Computed values

Cu<sub>3</sub>IrIn<sub>8</sub> (Pm-3m, #221), pressurized to 1.5 GPa by DFT (PBEsol) => volume per atom 20 Å³/atom